Computed values

| Formula | Case | Functional | Remark | Result |
|---|---|---|---|---|
| bond-breaking step MoOI<sub>2</sub>* → MoOI* + I* on oxygen-precovered molybdenum (110), 10.7 O nm⁻² | 1.12 nm² cell | r2SCAN+rVV10//rev-vdW-DF2 | the same calculation in rev-vdW-DF2 missed its lab check on clean surfaces' barriers; the layer rearranges into a higher form than its reference, and a lower one may exist; an adsorbed state may be short-lived; the layer has a lower arrangement that the search missed; the barrier may be too high, as the path starts above the reactants' lowest state; no saddle, and the path may rise further | ΔE<sub>max</sub> of the proposed path vs. adsorbed reactant 2.01 eV |
| bond-breaking step RuO<sub>4</sub>* → RuO<sub>3</sub>* + O* on hydrogen-precovered ruthenium (0001), 7.9 H nm⁻² | 1.02 nm² cell | r2SCAN+rVV10//rev-vdW-DF2 | the same calculation in rev-vdW-DF2 missed its lab check on clean surfaces' barriers; an adsorbed state may be short-lived; it may split as it lands; no saddle, as the path falls straight to the products; the top lies below the separated reactants or products | ΔE<sub>max</sub> of the proposed path vs. adsorbed reactant -0.06 eV |
| the reaction Al(CH3)BrCl* → Al(CH3)Br* + Cl* on Al-terminated Al3Ta(110) | - | rev-vdW-DF2 | this method missed its lab check; no saddle was found on the path; the top lies below the separated reactants or products | ΔE<sub>max</sub> of the proposed path vs. adsorbed reactant 0.37 eV; highest energy on the proposed pathway, relative to the vapor-phase reactant -1.68 eV |
| the reaction OOH* → OH* + O* on Ir(111) | - | rev-vdW-DF2 | this method missed its lab check; no saddle was found on the path | ΔE<sub>max</sub> of the proposed path vs. adsorbed reactant 0.00 eV |
| MoO<sub>2</sub>Cl<sub>2</sub>* dissociation to MoO<sub>2</sub>Cl* + Cl* over Cl-precovered (8.1 nm⁻²), Si-terminated tetragonal MoSi<sub>2</sub>(112) | 1.24 nm² cell | optB88-vdW//rev-vdW-DF2 | the same calculation in rev-vdW-DF2 missed its lab check on clean surfaces' barriers; the surface itself rearranges; the layer rearranges into a higher form than its reference, and a lower one may exist; it may split as it lands; the layer has a lower arrangement that the search missed; may include a further rebuilding of the surface; no saddle was found on the path | ΔE<sub>max</sub> of the proposed path vs. adsorbed reactant 0.41 eV |
| the reaction Al(CH3CH(CH2)CH3)2(acac)* → Al(CH3CH(CH2)CH3)2* + acac* on Al/Ir-terminated IrAl(110) | acac: acetylacetonate | rev-vdW-DF2 | this method missed its lab check; an earlier saddle may be higher; no saddle, and the path may rise further | ΔE<sub>max</sub> of the proposed path vs. adsorbed reactant 0.42 eV; highest energy on the proposed pathway, relative to the vapor-phase reactant -1.52 eV |